{"compound": "Hf at the Σ7 (321)[-111] symmetric tilt grain boundary in bcc Mo", "system": "Mo substitutional site, 3.3 Å off the boundary plane, 1 solute/0.93 nm²", "method": "DFT (r2SCAN)", "remark": "this method missed its lab check", "energy of the segregated solute minus that of the solute on a substitutional site in bulk Mo [eV]": 0.12}